First-principles data

The (001) facet of CoBr2 (Pna2_1) was studied in r2SCAN+rVV10 (remark: may be polar), where its γ_surf equals 0.38 J m-2.
Within r2SCAN meta-GGA, the (110) surface of CuNiO3 (Cmmm) is found to have a γ_surf of 0.92 J m-2.
The (10-14) facet of Re3B (R-3c) was studied in r2SCAN meta-GGA, where its γ_surf equals 2.47 J m-2.
Within r2SCAN+rVV10, the (012) facet of RbOCN (Pbcm) is found to have a γ_surf of 0.29 J m-2.
Within r2SCAN+rVV10, the (103) surface of LiMnAs (P4/nmm) is found to have a γ_surf of 0.81 J m-2.
The (211) facet of LiAlSnSe4 (I-4) was studied in r2SCAN meta-GGA, where its γ_surf equals 0.51 J m-2.
Within DFT (PBEsol), the (11-21) surface of Fe7B3 (P63mc) is found to have a γ_surf of 3.21 J m-2.
The (010) surface of NdFeO3 (Pnma) was studied in r2SCAN+U, where its γ_surf equals 1.31 J m-2.
Within r2SCAN meta-GGA, the (302) surface of NaFeO2 (P41212) (remark: may be polar) is found to have a γ_surf of 1.08 J m-2.
The (112) surface of BaKr2F6 (C2/m) was studied in r2SCAN meta-GGA, where its γ_surf equals 0.15 J m-2.
The (001) facet of Ni2Pd16B3 (C2/m) was studied in r2SCAN meta-GGA, where its γ_surf equals 1.39 J m-2.
The (10-11) facet of BiTiOsO6 (R3) was studied in r2SCAN meta-GGA (remark: perhaps lowered by a distortion), where its γ_surf equals 0.90 J m-2.
The (310) facet of Ti4MnAl3 (P4/mmm) was studied in r2SCAN meta-GGA, where its γ_surf equals 2.07 J m-2.
Within r2SCAN meta-GGA, the (101) surface of Ni2Pd4CuAu (P4/mmm) is found to have a γ_surf of 1.60 J m-2.
Within r2SCAN meta-GGA, the (110) facet of Mg2TcO4 (Imm2) is found to have a γ_surf of 1.50 J m-2.
The (10-17) surface of As4Te4ICl3 (R3m) was studied in r2SCAN+rVV10, where its γ_surf equals 0.26 J m-2.
The (101) facet of FeNi2Ge3 (Pnma) was studied in r2SCAN meta-GGA, where its γ_surf equals 1.48 J m-2.
The (11-3) facet of VO (R-3m) was studied in r2SCAN meta-GGA, where its γ_surf equals 1.74 J m-2.
The (100) facet of Ge2SiO6 (P4_2/mnm) was studied in r2SCAN meta-GGA, where its γ_surf equals 1.20 J m-2.
The (0001) facet of Hf4Ta3 (P6/mmm) was studied in r2SCAN meta-GGA, where its γ_surf equals 1.97 J m-2.
Within r2SCAN meta-GGA, the (110) surface of LuTaRu4Sn2 (I41/amd) is found to have a γ_surf of 2.09 J m-2.
Within r2SCAN meta-GGA, the (321) facet of Nb3In (Pm-3n) is found to have a γ_surf of 2.06 J m-2.
Within r2SCAN+U, the (11-20) facet of LiMnF3 (R3c) is found to have a γ_surf of 0.65 J m-2.
Within r2SCAN meta-GGA, the (101) facet of Ca4MgPdSi2 (I4/mcm) is found to have a γ_surf of 0.94 J m-2.